| formula | case | functional | remark | ¹⁷O a<sub>iso</sub> [MHz] | smallest-magnitude principal value of the ¹⁷O hyperfine tensor [MHz] | ¹⁷O hyperfine principal value (intermediate in magnitude) [MHz] | ¹⁷O hyperfine coupling A<sub>zz</sub> (largest-magnitude principal value) [MHz] |
|---|---|---|---|---|---|---|---|
| amorphous ternary oxide containing indium and zinc in a mole ratio of 1 to 5 | O atom (neighbours Zn at 1.91 Å (which has 4 O), Zn at 1.92 Å (4 O), Zn at 2.12 Å (5 O), Zn at 2.14 Å (4 O); 2.78 Å from the defect) at an O vacancy with one H 2.1 Å away (charge 0; as H on metal; the missing O was bonded to 4 Zn; the metals nearest to the vacant site are Zn at 1.9 Å, Zn at 2.0 Å, Zn at 2.1 Å, Zn at 2.4 Å and Zn at 2.7 Å) | DFT-r2SCAN | not checked against measurements; a learned potential made the glass; it may ionize in a larger cell; this form is never the stable one in HSE06 | -64.8 | -55.9 | -56.0 | -82.6 |
| InGaZnO<sub>4</sub> (amorphous, low density, 5.24 g/cm³) | O atom (neighbours Ga at 1.96 Å (which has 5 O), In at 2.08 Å (5 O), In at 2.14 Å (4 O); 3.33 Å from the defect) at an O vacancy holding one H (charge 0; as H on metal; the missing O was bonded to 2 In and 1 Ga; nearest metals Ga at 2.0 Å, In at 2.3 Å, In at 2.9 Å, Ga at 3.0 Å and In at 3.5 Å) | DFT-r2SCAN | not checked against measurements; a learned potential made the glass; it may ionize in a larger cell; this form is never the stable one in HSE06 | -49.6 | -38.0 | -38.5 | -72.1 |
| amorphous ternary oxide containing gallium and zinc in a mole ratio of 2 to 1 | O atom (neighbours Ga at 1.86 Å (which has 3 O), Zn at 1.92 Å (4 O), Ga at 1.94 Å (5 O); 4.65 Å from the defect) at an O vacancy holding one H (charge 0; as H on metal; the missing O was bonded to 3 Ga; nearest metals Ga at 2.2 Å, Ga at 2.3 Å, Ga at 2.4 Å, Ga at 2.7 Å and Zn at 3.0 Å) | LAK on r2SCAN geometries | not checked against measurements; a learned potential made the glass; this form is never the stable one in HSE06 | -77.0 | -59.0 | -60.0 | -111 |
| a-InGaZnO (In:Ga:Zn = 1:1:2) | O atom (neighbours In at 2.12 Å (which has 4 O), In at 2.16 Å (5 O), In at 2.32 Å (5 O), In at 2.40 Å (6 O); 2.87 Å from the defect) at an O vacancy with one H 4.3 Å away (charge 0; as H on metal; the missing O was bonded to 2 In and 2 Zn; the metals nearest to the vacant site are Zn at 1.9 Å, In at 2.1 Å, Zn at 2.2 Å, Zn at 2.6 Å and Zn at 3.2 Å) | LAK on r2SCAN geometries | not checked against measurements; a learned potential made the glass; it may ionize in a larger cell; this form is never the stable one in HSE06 | -48.2 | -40.2 | -40.3 | -64.0 |
| amorphous ternary oxide containing gallium and zinc in a mole ratio of 1 to 2 | O atom (neighbours Ga at 1.83 Å (which has 4 O), Zn at 1.93 Å (3 O), Zn at 2.05 Å (4 O); 3.37 Å from the defect) at an O vacancy with one H 2.9 Å away (charge 0; as H on metal; the missing O was bonded to 1 Ga and 3 Zn; the metals nearest to the vacant site are Zn at 1.7 Å, Zn at 1.9 Å, Ga at 3.4 Å, Zn at 3.4 Å and Ga at 3.6 Å) | DFT-r2SCAN | not checked against measurements; a learned potential made the glass; this form is never the stable one in HSE06 | -33.3 | -27.2 | -27.4 | -45.2 |